DFT results

| formula | symmetry | system | theory | result |
|---|---|---|---|---|
| SnCd2SiP4 | I-4, No. 82 | - | r²SCAN | ρ 4.41 g/cm3; E_compound − E_competing phases 4 meV per atom; cohesive energy of the solid 3.18 eV/atom |
| Li2PdBr4 (lithium tetrabromopalladate(II)) | Cmce, No. 64 | (010) surface | r2SCAN+rVV10 | CO adsorption energy with the functional used in this calculation -0.308 eV; bond length of adsorbed CO 1.124 Å |
| Ca2AsI | R-3m, No. 166 | (0001) surface | r2SCAN+rVV10 | E_surf 0.45 J/m² |
| orthorhombic lanthanum tantalate | - | (010) surface | the study of adsorption in HSE06+D4 (starting from r2SCAN's structures) | OH adsorption energy (HSE06+D4) 2.19 eV |
| Ba3P2O6 | R-3m | - | r²SCAN | formation energy -2.79 eV/atom |
| Nb5Ba6S17 | P1, No. 1 | - | r²SCAN | bulk modulus B_0 36 GPa |
| TiP2S6 | Fdd2 | - | HSE | calculated E_gap 2.33 eV |
| Ta3W6Mo | P21/m | - | r²SCAN | modulus of rigidity (G) 120 GPa; Young's modulus E 316 GPa |
| Ga7MnNd8O24 | P-1, No. 2 | - | r2SCAN+U | ρ 7.42 g/cm3 |
| β-Al9Mn3Si | - | - | r²SCAN | ρ 3.91 g/cm3; E_compound − E_competing phases -19 meV per atom; cohesive energy of the solid 3.83 eV/atom; N(E_F) 0.38 per eV per atom |
| PbGe7 | P-43m | - | DFT-LDA | ρ 6.15 g/cm3; E_compound − E_competing phases 116 meV per atom; N(E_F) 0.07 per eV per atom |
| CuPd2La | Pnma, No. 62 | - | r²SCAN | formation energy -0.65 eV/atom |